Cd_Mg (site 1 of 2) in Pt12Mg3Ge (P4/mmm) (1/6 substitution) was studied in DFT-LDA, where its DOS within ~0.4 eV of EF equals 0.713 states/eV per atom.